Computed values

We ran r²SCAN+rVV10 on the reaction SnCl2(g) + H* → SnHCl2* (insertion in a surface bond) at a surface Si atom on hydrogen-terminated Si(111) surface (in-plane supercell area of 1.15 nm²) and found that its μ$_{z}$(TS) − μ$_{z}$(initial surface) per cell with z pointing out of the surface is -0.54 e Å, its Hirshfeld partial charge of the reacting Si at the TS is 0.06 e, its Hirshfeld partial charge of the reacting H at the TS is -0.10 e, its Hirshfeld partial charge of the reacting Sn at the TS is 0.33 e and its dipole change Δp along the outward normal, adsorbed products vs. surface before the step is -0.41 e Å.